Computed values

MgPtO₃ (P2₁/c), (0 1 0) facet by r2SCAN => surface energy 1.85 J/m2
α-VIr (Cmmm), (2 0 1) facet by r2SCAN => surface energy 2.95 J/m2